DFT results

crystal; space group; system; method; calculated minimum direct energy gap [eV]
LaHF₂; R3m; -; TASK; 5.710
GaAl6P4As3; R3m; -1% biaxial strain in the (11-20) plane; r²SCANh; 2.528
Sr₂LaTaSe₆; R3̄; cell parameters taken from Ba₂LaTaSe₆; TPSSh; 1.342
Sr5SSe4; I4/mmm; at 1 GPa; TM; 2.229